First-principles data

formula; space group; system; theory; remark; result
HfPtGa intermetallic; P-62c; r²SCAN geometry; HSE06 + Boltzmann transport with a constant mean free path; "the same calculation in r2SCAN missed its lab check; so anisotropic that a polycrystal's value can lie far from the mean"; "nH(295 K) from the magnitude of the mean Hall coefficient 0.504 ×10²² cm⁻³; Hall mobility per nanometre of carrier mean free path (T = 295 K) 2.66 cm2/V·s"
bare Ru(0001); -; "reaction BuPO3H2 → C4H10O3P* + H* (by C-H scission; BuPO3H2 = butylphosphonic acid), 1.01 nm² cell, gas at 10 Pa"; transition-state theory on rev-vdW-DF2//r²SCAN+rVV10; "this method missed its lab check on sticking probabilities; assumes that the H is carried off; crowded by its periodic images; with estimated vibrations"; "lg(r_net / s⁻¹) per site, competing pathways excluded, T = 150 °C 4.3; lg(r_net / s⁻¹) per site, competing pathways excluded, T = 250 °C 4.3; lg(r_net / s⁻¹) per site, competing pathways excluded, T = 350 °C 4.2; lg(r_net / s⁻¹) per site, competing pathways excluded, T = 450 °C 3.9"
amorphous InGaZnO4 with 6.9 OH per nm²; -; "tetrakis(dimethylamido)hafnium adsorbed on a full inhibitor layer of butanethiol (bound by BuSH + OH* → C4H9S* + H2O; 5.2 per nm²), 1.16 nm² cell"; transition-state theory on HSE06-D3(BJ)//r²SCAN+rVV10; "not checked against measurements; one patch of a glass that a learned potential made; the slab has a lower form; with estimated vibrations"; 150 °C rate constant for desorption as the intact molecule, as log10(k/s⁻¹) 11.7
MgO; Fm-3m; Er on Mg's site, charge +1, no free-carrier scattering, 1e20 defects/cm³; PBEsol (partly with r²SCAN force constants) + T-matrix and Boltzmann transport; "the same calculation in r2SCAN missed its lab check on dopants that give free carriers; the defect's scattering is probably a little low"; phonon thermal conductivity at 300 K with defect-induced force-constant changes but no mass difference 46.2 W/mK
ferroelectric orthorhombic (Pca2_1) Hf0.5Zr0.5O2(111) sandwiched between short-circuited Ni(111) electrodes; -; 6 cation planes thick, ordered alloy, fcc Ni strained to fit the film, abrupt single-domain model, polarization counted from cubic fluorite, at the interface that the polarization points toward; r²SCAN+rVV10; not checked against measurements; "interfacial O–Ni contact density (O in the film, Ni in the electrode) 11.0 per nm²; min. contact length (film O to electrode Ni) 1.97 Å; average contact length d_avg from oxygen in the film to nickel in the electrode 2.03 Å; interfacial Hf–Ni contact density (Hf in the film, Ni in the electrode) 17.7 per nm²; min. contact length (film Hf to electrode Ni) 2.76 Å; average contact length d_avg from hafnium in the film to nickel in the electrode 3.15 Å"
gas-phase dissociation ScHEt2⁻ (rearranged) → ScEt2⁻ + H; -; -; ωB97M-V//ωB97X-D3(BJ); not checked against measurements; reaction energy for dissociation at 0 K 2.89 eV
Cu (111), bare; -; "tetrakis(dimethylamido)hafnium adsorbed on a full inhibitor layer of hexanethiol (bound by HexSH → C6H13S* + ½ H2; 6.1 per nm²), less one molecule per cell,, lateral cell area: 1.48 nm²"; r²SCAN+rVV10; -; "shortest H–C distance between the molecule and an inhibitor (H in the molecule, C in the inhibitor) 2.76 Å; height of the precursor Hf atom above the topmost heavy atom of the undisturbed layer 3.3 Å; Bader net charge of the adsorbate 0.01 e"
amorphous In-Ga-Zn oxide (In:Ga:Zn = 2:1:2); -; "O atom (bonded to 1 In, 2 Ga and 1 Zn; 3.40 Å from the defect) at an O vacancy holding one H (charge +1; as H on metal; the missing O was bonded to 2 In, 1 Ga and 1 Zn; nearest metals Zn at 1.9 Å, In at 2.2 Å, Ga at 2.4 Å, In at 2.6 Å and Zn at 3.1 Å)"; HSE06 on r²SCAN geometries; "such values missed their lab check; a learned potential made the glass"; C_Q(¹⁷O) -3.54 MHz
TiO2 (anatase); -; (100) film at +2% biaxial strain, space group Imma, the ideal anatase cell's axes, single domain at 0 K and fixed strain; r²SCAN+rVV10 with PBEsol's Born charges and ε∞; this method missed its lab check; "large-signal out-of-plane permittivity over ±1 MV/cm 48.7; out-of-plane ΔP at 1 MV/cm 4.22 μC cm⁻²; out-of-plane energy storage density at 1 MV/cm 2.11 J/cm³"
AlH(CH3)Br(ads) → AlHBr(ads) + CH3(ads) on Al3Ti(110) with Al termination; -; -; r²SCAN+rVV10//rev-vdW-DF2; "the same calculation in rev-vdW-DF2 missed its lab check; the saddle is mainly another motion than the bond's breaking"; "activation energy (Ea) relative to the adsorbed reactant state 0.50 eV; apparent activation barrier, referenced to the gas-phase reactant -1.52 eV"
gaseous Si(nBu)F3⁻; -; doublet, anion of: butyltrifluorosilane; ωB97X-D3(BJ); the ion is at best metastable; "minimum Hirshfeld spin population on any F atom 0.03; most positive spin population of an individual fluorine atom from Hirshfeld analysis 0.10"
silicon-I; -; hydrogen–silver complex (H_i–Ag_Si), charge -1, spin 1/2, about Cs symmetry, nucleus: H with 1 Si at 1.55 Å and 1 Ag at 1.76 Å, part of the defect, 2.92 Å from the atom with the most spin; PBEsol on HSE06 geometries; not fully relaxed; "isotropic component of the ¹H hyperfine tensor -1.59 MHz; T(¹H) (A∥ = A_iso + 2T) -1.17 MHz; Voronoi atomic spin population ρ 0.020 electrons"
AlEt3 adsorbed on a free monolayer of MoS2, with one top S in 16 missing; -; coverage 0.72 per nm², intact; ωB97M-V//r²SCAN+rVV10; "not checked against measurements; counts from the monomer, though the vapour can be largely dimers"; energy of adsorption, negative when adsorption is favorable -0.93 eV
Ge-Ge bond-breaking attack of OH⁻(aq) on the GeH(GeH3)F-GeH3 cluster model of germanium; -; plus 3 explicit H2O, etchant conc. 1 M, proceeding associatively; LC-ωPBE-D3(BJ)/SMD//B3LYP-D4; "this method missed its lab check; the change with temperature is unreliable; ωB97M-V's barriers for Ge and SiGe are far above those from measured etch rates"; per-bond log10 TST rate (rate in s⁻¹) for 1 M etchant at T = 80 °C -2.3
amorphous In-Ga-Zn oxide (In:Ga:Zn = 2:2:1); -; O atom (bonded to 2 In and 1 Zn at 2.06 to 2.13 Å), defect-free, quenched sample 3; HSE06 on r²SCAN geometries; "such values missed their lab check; a learned potential made the glass"; C_Q(¹⁷O) 6.35 MHz
vertical stack of monolayer PtSe2 (top) and polar monolayer CuInP2Se6 (bottom); -; √3×√3/1×1 supercell, twist angle 30°, polar layer strained to match, its polarization pointing away from PtSe2, which is on its Cu-free side; rev-vdW-DF2; not checked against measurements; "valence band offset (PtSe2 VBM minus polar-layer VBM) 0.297 eV; energy of the highest PtSe2 valence state with respect to the vacuum underneath the polar layer -5.283 eV"
freestanding (101)-oriented HfO2 thin film 4 cation layers thick, cut from the ferroelectric orthorhombic Pca2_1 phase; -; P ∥ c, OH⁻(ads) on the P+ face and H⁺(ads) on the P− face, 1 of each per 36 Å² cell; r²SCAN+rVV10; "not checked against measurements; sensitive to the arrangement of H; the k-mesh can miss a band edge"; "EA (bulk band edge, positive polar face) 1.54 eV; E_vac − E_CBM(bulk) at the negative polar face 1.67 eV"
W (110), bare; -; "reaction MoOCl4 → MoOCl3* + Cl* at a full inhibitor layer of butanethiol (bound by BuSH → C4H9* + S* + ½ H2; 2.7 per nm²), lateral cell area 1.48 nm², under 10 Pa of gas"; transition-state theory on optB88-vdW//r²SCAN+rVV10; "not checked against measurements; an unconfirmed saddle; the inhibitors move aside, over an unknown barrier; with estimated vibrations"; "lg(r_net / s⁻¹) per site, competing pathways excluded, T = 250 °C 4.2; lg(r_net / s⁻¹) per site, competing pathways excluded, T = 400 °C 4.1; lg(r_net / s⁻¹) per site, competing pathways excluded, T = 550 °C 3.6"
SiO2 (amorphous, surface OH: 4.1 nm⁻²); -; "band of the torsion of CH3 bonded to N (mixed with the skeletal bend at Si bonded to two C, N and O; skeletal bend at Si bonded to four O; 2 modes per cell) at the reacting site after the step O-H* + SiMe3(NMe2) → O-SiMe2(NMe2)* + CH4, lateral cell size 1.5 nm²"; rev-vdW-DF2; "such values missed their lab check in r2SCAN+rVV10; one small patch, and a learned potential made the glass; the product may have lower forms; less sure, as it couples to atoms that were held"; harmonic freq. (intensity-weighted avg.) 273 cm-1
amorphous multicomponent oxide with In, Ga and Zn cations in a mole ratio of 1:2:1; -; "O atom (bonded to 1 Ga and 2 Zn; 3.42 Å from the defect) at an O vacancy holding two H (charge +2; as one H on metal and a hydroxyl; the missing O was bonded to 1 Ga and 3 Zn; nearest metals Zn at 1.8 Å, Zn at 1.9 Å, Zn at 2.1 Å, Ga at 2.4 Å and In at 3.4 Å)"; DFT-r2SCAN; "not checked against measurements; a learned potential made the glass; without the cell's charged background, about 0.2 eV higher per unit of positive charge; with the core hole its sign may differ"; "initial-state O 1s core-level binding energy shift relative to the O average in the defect-free film -0.60 eV; defect-induced initial-state shift in the O 1s binding energy of the same atom 0.04 eV"
PO on the Co/Si-terminated (100) surface of CoSi; -; -; RPBE//rev-vdW-DF2; the same calculation in rev-vdW-DF2 missed its lab check; E_form (ref. H2O(g), PH3(g), H2(g)) -0.52 eV
V_O in amorphous Ga-Zn-O (Ga:Zn = 1:1 at. ratio); -; mean of 5 O sites, each with 1 Ga + 3 Zn nearest neighbours, EF = CBM, against ½O2; DFT-HSE06; "a learned potential made the glass; not checked against measurements"; ΔEf (charge +2) 4.87 eV
CoAl (cobalt aluminide); Pm-3m; freestanding nanowire (growth direction [100], diameter 1.27 nm), 32 atoms per unit cell, composition Al16Co16; DFT-PBEsol; -; "fraction of bulk bonds broken in the ideal cut (bond cutoff 2.93 Å) 19 %; undercoordinated atom fraction (as cut, before relaxation) 62 %"
bare β-Si3N4(0001); -; "C atom (bonded to 3 H and In; one of 2 alike) of intact adsorbed InMe3, coverage 0.67 per nm²"; r²SCAN on r²SCAN+rVV10 geometries; "the surface is metastable, as it has a lower form; partly dissociated, with a bond stretched by over 18%; at best metastable, as a reacted form is lower"; "C Bader charge (ground state) -0.39 e; Q_Bader of C (final state, incl. core-hole charge) -1.22 e; increase in the adsorbate's Bader electron population with the core hole (an overestimate of the charge transfer) 0.17; peak-to-peak variation of the initial-state carbon 1s shift among like atoms 0.19 eV"